La_Ti in the Ti3AlC(001)/m-HfO2(001)/Ti3AlC(001) stack, in the outermost electrode layer at interface 1, site coordinated by 4 Al, 1 C and 1 O, areal density 7.5×10¹³ cm⁻² by DFT (r2SCAN) (remark: one site in one model; far spins add noise; not checked against measurements) → formation energy at the electrode Fermi level, referenced to dhcp La and hcp Ti 0.75 eV
bare TiN(100), reaction C4H12NSi* + H2O → C4H13NOSi + H* at a full inhibitor layer of bis(dimethylamino)dimethylsilane (bound by SiMe2(NMe2)2 → SiC4H12N* + C2H6N*; 1.1 per nm²), 1.78 nm² cell by RPBE//r²SCAN+rVV10 (remark: r2SCAN+rVV10 missed its lab check on layers' densities and losses) → overall reaction energy, separated reactants to separated products -0.82 eV